| crystal | space group | functional | result |
|---|---|---|---|
| Ca3 N3 Ru1 | Cmcm, No. 63 | r2SCAN | mean combined spin moment of each Ru atom and the polarization it induces 0.82 μ_B |
| In1 La3 Li3 Si2 | P-62m, No. 189 | r2SCAN | V/N 25.0 Å³ per atom |
| La3 Ni1 Pt3 | Imm2, No. 44 | r2SCAN | dNN(Ni–Pt) 2.42 angstrom; dNN(Pt–Pt) 2.84 angstrom; dNN(La–Ni) 2.88 angstrom; dNN(La–Pt) 3.02 angstrom |
| Al1 Sb1 Sr1 | Pnma, No. 62 | r2SCAN+rVV10 | average Bader volume per Sr atom 20.6 Å^3; average Bader volume per Al atom 21.8 Å^3; average Bader volume per Sb atom 48.4 Å^3 |
| LaRh5As2 | Immm | r2SCAN | elastic modulus c11 237 GPa; elastic modulus c12 117 GPa; elastic modulus c13 127 GPa; elastic modulus c22 347 GPa; elastic modulus c23 140 GPa; elastic modulus c33 264 GPa |
| As1 Cs1 H1 Rb1 | Cm, No. 8 | r2SCAN+rVV10 | theoretical E_gap 1.39 eV |
| In1 Pt8 Sr3 | R3m, No. 160 | r2SCAN | rigidity modulus 52.4 GPa; tensile modulus 140 GPa; negative ratio of transverse to axial strain 0.33; mass density 13.8 g/cm³; bulk modulus B 138 GPa; universal anisotropy index A^U 0.12 |
| Ga2 Ir1 Sc4 Zn1 | R-3m, No. 166 | r2SCAN | avg. Bader charge (Sc) 1.49 e; avg. Bader charge (Ir) -2.39 e; avg. Bader charge (Zn) -1.07 e; avg. Bader charge (Ga) -1.25 e |
| Ba4 In2 Mg3 | C2/m, No. 12 | r2SCAN | elastic modulus c46 -1.6 GPa |
| Li2 Mn1 N2 | P-3m1, No. 164 | r2SCAN | average Bader volume per Li atom 2.8 Å^3; average Bader volume per Mn atom 7.5 Å^3; average Bader volume per N atom 14.1 Å^3 |
| Cr1 Pd3 Pt4 | I4/mmm, No. 139 | r2SCAN | N_3d(EF) of Cr in states/(eV·Cr atom) 1.32; N_4d(EF) of Pd in states/(eV·Pd atom) 1.20; N_5d(EF) of Pt in states/(eV·Pt atom) 1.16 |
| Ba2 In1 Mg6 Zn1 | R-3m, No. 166 | r2SCAN | V/N 30.0 Å³ per atom |